Calculated properties

- TaSnSi [P3212]: PBEsol density 10.49 g/cm³, mean distance to the nearest neighbour 2.735 Å, lattice constant a 5.076 Å, lattice constant c 6.974 Å, mean distance from the Sn site to its 10 nearest neighbours 2.862 Å
- Pb₂MgMoO₆ [C2/m, monoclinic]: PBE density 8.090 g/cm³, mean distance to the nearest neighbour 2.086 Å, lattice constant a 9.773 Å, lattice constant b 5.676 Å, lattice constant c 5.729 Å, β of the conventional cell 125.5 °
- CuPt-ordered GaAlAs2 [R3m]: PBE density 4.325 g/cm³, mean distance to the nearest neighbour 2.484 Å, lattice constant a 4.061 Å, lattice constant c 19.89 Å, mean distance from the As site to its 4 nearest neighbours 2.486 Å
- NbSTe [P-3m1, trigonal]: PBE+D3(BJ) density 6.414 g/cm³, mean distance to the nearest neighbour 2.563 Å, lattice constant a 3.496 Å, lattice constant c 12.35 Å, mean distance from the Nb site to its 6 nearest neighbours 2.627 Å
- Sr₂SnTiO₆ [Pmm2, orthorhombic]: r²SCAN density 5.692 g/cm³, mean distance to the nearest neighbour 2.107 Å, lattice constant a 3.997 Å, lattice constant b 7.957 Å, lattice constant c 4.016 Å, mean distance from the Sr site to its 12 nearest neighbours 2.827 Å
- PbTi2ZrS6 [P4/mmm]: PBEsol density 5.012 g/cm³, mean distance to the nearest neighbour 2.511 Å, lattice constant a 4.412 Å, lattice constant c 9.984 Å, mean distance from the Zr site to its 12 nearest neighbours 2.932 Å
- AsS [P6₃/mmc, hexagonal]: r²SCAN+D3(BJ) density 4.839 g/cm³, mean distance to the nearest neighbour 2.670 Å, lattice constant a 3.457 Å, lattice constant c 7.095 Å, shortest distance from As to another atom 2.670 Å; vs experiment: AsS (pararealgar, P21/c): density 3.5 g/cm³ (from X-ray cell)
- ordered Al₁.₅In₀.₅NAs [P3m1, trigonal], P3m1 site ordering, fraction of unlike pairs = 28%: PBE density 4.373 g/cm³, mean distance to the nearest neighbour 2.124 Å, lattice constant a 3.643 Å, lattice constant c 24.68 Å